First-principles data

Cs2K2ZnSb2 in R-3m by SOGGA -> elastic tensor component C13 4.30 GPa, elastic tensor component C33 32.47 GPa, elastic tensor component C44 4.09 GPa, Poisson's ratio νH in the Hill approximation 0.276, polycrystalline P-wave velocity 2.446 km s⁻¹, polycrystalline transverse sound velocity 1.361 km s⁻¹